DFT results

non-crystalline Ga-Zn oxide of metal composition Ga:Zn = 1:2, Ga atom (neighbours O at 1.81, 1.84, 1.86 and 1.88 Å; nearest metal Zn at 2.79 Å; 2.88 Å from the defect) at an O vacancy (charge +2; the missing O was bonded to 2 Ga and 2 Zn; nearest metals Zn at 1.6 Å, Zn at 2.1 Å, Ga at 2.4 Å, Ga at 2.9 Å and Zn at 3.1 Å); HSE06 on r2SCAN geometries (remark: such values missed their lab check; a learned potential made the glass; includes a lasting rearrangement of the glass); gallium-71 quadrupolar coupling C_Q: 15.5 MHz; quadrupolar asymmetry: 0.69
amorphous multicomponent oxide with In, Ga and Zn cations in a mole ratio of 5:1:3, Ga atom (bonded to 4 O at 1.84 to 1.85 Å), defect-free, melt-quenched sample 1; DFT-r2SCAN (remark: such values missed their lab check; a learned potential made the glass); gallium-71 quadrupolar coupling C_Q: 17.6 MHz; quadrupolar asymmetry: 0.56
amorphous In-Ga-Zn oxide (In:Ga:Zn = 1:4:1), Ga atom (neighbours O at 1.85, 1.85, 1.89 and 1.89 Å; nearest metal Ga at 2.98 Å; 2.15 Å from the defect) at an O vacancy (charge +2; the missing O was bonded to 1 In and 2 Ga; nearest metals Ga at 1.7 Å, Ga at 2.1 Å, In at 2.8 Å, Zn at 3.0 Å and Ga at 3.4 Å); DFT-r2SCAN (remark: such values missed their lab check; a learned potential made the glass; the sign means little, as η is near 1); gallium-71 quadrupolar coupling C_Q: 22.3 MHz; quadrupolar asymmetry: 0.93
amorphous multicomponent oxide with In, Ga and Zn cations in a mole ratio of 1:3:2, Ga atom (bonded to 4 O at 1.80 to 1.85 Å), defect-free, melt-quenched sample 2; r2SCAN with semicore states (remark: such values missed their lab check; a learned potential made the glass); gallium-71 quadrupolar coupling C_Q: -14.0 MHz
amorphous InGaZnO4, Ga atom (bonded to 4 O; 3.32 Å from the defect) at an O vacancy holding two H (charge +2; as one H on metal and a hydroxyl; the missing O was bonded to 3 In and 1 Zn; nearest metals In at 1.8 Å, Zn at 2.0 Å, In at 2.4 Å, In at 2.6 Å and Ga at 3.5 Å); LAK on r2SCAN geometries (remark: such values missed their lab check; a learned potential made the glass; includes a lasting rearrangement of the glass; the sign means little, as η is near 1); gallium-71 quadrupolar coupling C_Q: -15.0 MHz
amorphous In-Ga-Zn oxide (In:Ga:Zn = 1:3:6), Ga atom (bonded to 4 O; 2.87 Å from the defect) at an O vacancy holding two H (charge 0; as two H on metals; the missing O was bonded to 1 Ga and 3 Zn; nearest metals Ga at 1.9 Å, Zn at 2.0 Å, Zn at 2.0 Å, Zn at 2.3 Å and Ga at 3.4 Å); LAK on r2SCAN geometries (remark: such values missed their lab check; a learned potential made the glass); gallium-71 quadrupolar coupling C_Q: -10.5 MHz
non-crystalline Ga-Zn oxide of metal composition Ga:Zn = 1:1, Ga atom (with a share of the trapped electrons; neighbours O at 1.82, 1.87 and 1.99 Å; nearest metal Zn at 2.62 Å; 1.5 Å from the defect) at an O vacancy holding one H (charge -1; as H on metal; the missing O was bonded to 1 Ga and 3 Zn; nearest metals Ga at 1.5 Å, Zn at 1.7 Å, Zn at 1.8 Å, Zn at 2.0 Å and Ga at 3.3 Å); LAK on r2SCAN geometries (remark: such values missed their lab check; a learned potential made the glass; metals trap two of the electrons, and in HSE06 such forms are almost never as stable as charge +1); gallium-71 quadrupolar coupling C_Q: 26.3 MHz; quadrupolar asymmetry: 0.34
amorphous Ga-Zn oxide (Ga:Zn = 2:1), Ga atom (bonded to 4 O; 3.60 Å from the defect) at interstitial H (charge -1; as a hydroxyl; nearest metals Ga at 2.5 Å, Ga at 2.5 Å, Zn at 2.6 Å, Zn at 2.7 Å and Ga at 3.1 Å); LAK on r2SCAN geometries (remark: such values missed their lab check; a learned potential made the glass; metals trap two of the electrons, and in HSE06 such forms are almost never as stable as charge +1; includes a lasting rearrangement of the glass; the sign means little, as η is near 1); gallium-71 quadrupolar coupling C_Q: -6.3 MHz
amorphous multicomponent oxide with In, Ga and Zn cations in a mole ratio of 3:1:2, Ga atom (bonded to 5 O; to 4 O without the defect; 3.27 Å from the defect) at an O vacancy (charge +2; the missing O was bonded to 2 In, 1 Ga and 1 Zn; nearest metals In at 2.1 Å, In at 2.3 Å, Ga at 2.4 Å, Zn at 2.9 Å and Ga at 3.3 Å); HSE06 on r2SCAN geometries (remark: such values missed their lab check; a learned potential made the glass; includes a lasting rearrangement of the glass; the sign means little, as η is near 1); gallium-71 quadrupolar coupling C_Q: -24.2 MHz
amorphous multicomponent oxide with In, Ga and Zn cations in a mole ratio of 2:1:2, Ga atom (bonded to 4 O; 3.73 Å from the defect) at an O vacancy holding one H (charge +1; as H on metal; the missing O was bonded to 1 In, 1 Ga and 2 Zn; nearest metals Zn at 2.0 Å, Zn at 2.0 Å, Ga at 2.2 Å, In at 2.9 Å and Zn at 3.1 Å); LAK on r2SCAN geometries (remark: such values missed their lab check; a learned potential made the glass; includes a lasting rearrangement of the glass); gallium-71 quadrupolar coupling C_Q: -21.1 MHz
amorphous multicomponent oxide with In, Ga and Zn cations in a mole ratio of 4:1:1, Ga atom (bonded to 4 O; 2.85 Å from the defect) at an O vacancy holding one H (charge -1; as H on metal; the missing O was bonded to 1 In and 2 Ga; nearest metals Zn at 1.7 Å, In at 1.8 Å, In at 2.3 Å, In at 2.4 Å and Ga at 3.5 Å); HSE06 on r2SCAN geometries (remark: such values missed their lab check; a learned potential made the glass; metals trap two of the electrons, and in HSE06 such forms are almost never as stable as charge +1); gallium-71 quadrupolar coupling C_Q: 19.6 MHz
non-crystalline In-Ga oxide of metal composition In:Ga = 1:5, Ga atom (bonded to 4 O; 3.12 Å from the defect) at interstitial H (charge -1; as a hydroxyl; nearest metals Ga at 2.5 Å, Ga at 2.5 Å, Ga at 2.7 Å, Ga at 3.0 Å and Ga at 3.1 Å); HSE06 on r2SCAN geometries (remark: such values missed their lab check; a learned potential made the glass; metals trap two of the electrons, and in HSE06 such forms are almost never as stable as charge +1; includes a lasting rearrangement of the glass); gallium-71 quadrupolar coupling C_Q: 12.7 MHz
non-crystalline In-Ga oxide of metal composition In:Ga = 3:1, Ga atom (bonded to 4 O; 2.82 Å from the defect) at an O vacancy holding two H (charge 0; as two H on metals; the missing O was bonded to 1 In and 2 Ga; nearest metals Ga at 1.8 Å, In at 2.2 Å, Ga at 2.5 Å, Ga at 2.9 Å and Ga at 3.5 Å); HSE06 on r2SCAN geometries (remark: such values missed their lab check; a learned potential made the glass; the sign means little, as η is near 1); gallium-71 quadrupolar coupling C_Q: -10.5 MHz
amorphous multicomponent oxide with In, Ga and Zn cations in a mole ratio of 1:2:1, Ga atom (bonded to 4 O; 3.25 Å from the defect) at an O vacancy (charge +2; the missing O was bonded to 2 Ga and 1 Zn; nearest metals Zn at 2.1 Å, Ga at 2.7 Å, Ga at 2.9 Å, Ga at 3.3 Å and Ga at 3.3 Å); LAK on r2SCAN geometries (remark: such values missed their lab check; a learned potential made the glass; includes a lasting rearrangement of the glass); gallium-71 quadrupolar coupling C_Q: 10.7 MHz
amorphous In-Ga-Zn oxide (In:Ga:Zn = 4:2:3), Ga atom (bonded to 4 O; 3.99 Å from the defect) at an O vacancy holding two H (charge +2; as one H on metal and a hydroxyl; the missing O was bonded to 3 In; nearest metals In at 2.0 Å, In at 2.2 Å, In at 2.2 Å, Ga at 3.0 Å and Zn at 3.1 Å); HSE06 on r2SCAN geometries (remark: such values missed their lab check; a learned potential made the glass); gallium-71 quadrupolar coupling C_Q: 25.1 MHz
amorphous multicomponent oxide with In, Ga and Zn cations in a mole ratio of 1:1:2, Ga atom (bonded to 4 O at 1.85 to 1.94 Å), defect-free, melt-quenched sample 1; DFT-r2SCAN (remark: such values missed their lab check; a learned potential made the glass); gallium-71 quadrupolar coupling C_Q: 15.1 MHz; quadrupolar asymmetry: 0.34
amorphous multicomponent oxide with In, Ga and Zn cations in a mole ratio of 2:2:1, Ga atom (bonded to 5 O at 1.82 to 2.02 Å), defect-free, melt-quenched sample 5; DFT-r2SCAN (remark: such values missed their lab check; a learned potential made the glass); gallium-71 quadrupolar coupling C_Q: -9.0 MHz; quadrupolar asymmetry: 0.38
amorphous Ga2O3, Ga atom (bonded to 4 O; 2.61 Å from the defect) at an O vacancy holding one H (charge +1; as H on metal; the missing O was bonded to 3 Ga; nearest metals Ga at 1.8 Å, Ga at 1.8 Å, Ga at 2.6 Å, Ga at 3.1 Å and Ga at 3.4 Å); HSE06 on r2SCAN geometries (remark: such values missed their lab check; a learned potential made the glass); gallium-71 quadrupolar coupling C_Q: -29.1 MHz
non-crystalline In-Ga oxide of metal composition In:Ga = 1:1, Ga atom (bonded to 5 O at 1.83 to 1.98 Å), defect-free, melt-quenched sample 2; DFT-r2SCAN (remark: such values missed their lab check; a learned potential made the glass); gallium-71 quadrupolar coupling C_Q: 21.1 MHz; quadrupolar asymmetry: 0.89
amorphous multicomponent oxide with In, Ga and Zn cations in a mole ratio of 3:2:1, Ga atom (with a share of the trapped electrons; neighbours O at 1.89, 1.91 and 1.94 Å; nearest metal Zn at 2.70 Å; 1.74 Å from the defect) at an O vacancy (charge 0; the missing O was bonded to 2 In, 1 Ga and 1 Zn; nearest metals Zn at 1.7 Å, Ga at 1.7 Å, In at 2.6 Å, In at 3.0 Å and In at 3.7 Å); HSE06 on r2SCAN geometries (remark: such values missed their lab check; a learned potential made the glass); gallium-71 quadrupolar coupling C_Q: 20.0 MHz; quadrupolar asymmetry: 0.41
amorphous In-Ga oxide (In:Ga = 1:2), Ga atom (bonded to 4 O; 3.60 Å from the defect) at an O vacancy holding two H (charge 0; as two H on metals; the missing O was bonded to 4 Ga; nearest metals Ga at 1.6 Å, Ga at 2.1 Å, Ga at 2.3 Å, Ga at 2.3 Å and Ga at 3.2 Å); HSE06 on r2SCAN geometries (remark: such values missed their lab check; a learned potential made the glass); gallium-71 quadrupolar coupling C_Q: 16.5 MHz
amorphous multicomponent oxide with In, Ga and Zn cations in a mole ratio of 2:1:1, Ga atom (bonded to 4 O; 2.70 Å from the defect) at an O vacancy (charge +2; the missing O was bonded to 1 In and 2 Ga; nearest metals In at 2.0 Å, Ga at 2.6 Å, Ga at 2.7 Å, Zn at 3.1 Å and Zn at 3.3 Å); DFT-r2SCAN (remark: such values missed their lab check; a learned potential made the glass); gallium-71 quadrupolar coupling C_Q: 15.8 MHz; quadrupolar asymmetry: 0.69
amorphous In-Ga oxide (In:Ga = 2:1), Ga atom (bonded to 4 O; 1.77 Å from the defect) at an O vacancy (charge +2; the missing O was bonded to 2 In and 1 Ga; nearest metals Ga at 1.8 Å, In at 2.5 Å, In at 2.6 Å, In at 2.9 Å and In at 3.4 Å); LAK on r2SCAN geometries (remark: such values missed their lab check; a learned potential made the glass; includes a lasting rearrangement of the glass); gallium-71 quadrupolar coupling C_Q: 22.7 MHz
amorphous Ga-Zn oxide (Ga:Zn = 5:1), Ga atom (bonded to 4 O; 3.39 Å from the defect) at interstitial H (charge -1; as H on metal; nearest metals Ga at 1.7 Å, Ga at 2.0 Å, Ga at 2.5 Å, Zn at 2.9 Å and Ga at 3.1 Å); DFT-r2SCAN (remark: such values missed their lab check; a learned potential made the glass; usually not the lowest form at this charge); gallium-71 quadrupolar coupling C_Q: -15.9 MHz; quadrupolar asymmetry: 0.67
amorphous In-Ga-Zn oxide (In:Ga:Zn = 1:1:4), Ga atom (bonded to 4 O; 3.97 Å from the defect) at an O vacancy (charge 0; the missing O was bonded to 1 In, 1 Ga and 1 Zn; nearest metals Ga at 1.4 Å, Zn at 1.5 Å, In at 2.8 Å, Ga at 3.3 Å and Zn at 3.5 Å); LAK on r2SCAN geometries (remark: such values missed their lab check; a learned potential made the glass); gallium-71 quadrupolar coupling C_Q: 13.2 MHz